HSE predicts that CrTeBr (Pmmn) has a theoretical energy band gap of 0.00 eV. HSE predicts that β-PbO (Pbcm) has a theoretical energy band gap of 2.90 eV. When it is measured, the band gap is 2.8 eV (massicot).